Simulation summary

compound  symmetry  case  functional  remark  surface energy γ [J/m^2]
Al4TaTi  Amm2  (010) surface plane, 3.9 Å film  DFT (PBE)  doubtful: it includes the strain energy of another functional's geometry  1.8
pyrite-type Bi2Pt  -  (001) surface plane, 10.1 Å film  PET-OMat-S (machine-learned potential)  -  0.3
Al3As4In2P  Imm2  (010) surface plane, 4.1 Å film  PET-OMAD-S+D3(BJ) (machine-learned potential)  -  0.8
Cu2NiSn  Ama2  (100) surface plane, 8.6 Å film  MACE-MPA-0 (machine-learned potential)  -  1.0
CHf3N2  C2/m  (100) surface plane, 9.7 Å film  PET-OMAD-S (machine-learned potential)  -  3.6
WMoN2  P3m1  (11-20) surface, 5.8 Å film  DFT (PBE)  doubtful: it includes the strain energy of another functional's geometry  1.3
GeNi2Si  Pmn21  (100) surface plane, 3.4 Å film  DFT (PBE)  -  1.5
Ni2PtSi6  P-3m1  (11-20) surface plane, 7.9 Å film  r2SCAN meta-GGA  doubtful: it includes the strain energy of another functional's geometry  1.1
AlGaNP  P3m1  (11-20) surface plane, 3.5 Å film  r2SCAN meta-GGA  doubtful: it includes the strain energy of another functional's geometry  0.5
fergusonite YNbO4  C2/c  (110) surface, 14.4 Å film  optB88-vdW  doubtful: it includes the strain energy of another functional's geometry  1.4
Au2AgSn  Cmcm  (010) surface, 10.2 Å film  DFT (PBEsol)  -  0.6
CrS2  I-42d  (110) surface plane, 5.4 Å film  DFT-LDA  doubtful: the cells may differ in a second way, such as a distortion that only some of them made, so their differences needn't come from the stated change  0.0
Au3Pt  C2/m  (010) surface plane, 8.5 Å film  EAM (force field)  -  0.7
B2FeNi  Amm2  (010) surface plane, 5.8 Å film  DFT (PBE)  -  2.8
As2CoLi2Mn  P-4m2  (001) surface plane, 18.7 Å film  MACE-MPA-0 (machine-learned potential)  -  0.3
MnNi2Ge2  Cmcm  (001) surface, 14.9 Å film  PET-OMat-S (machine-learned potential)  -  0.8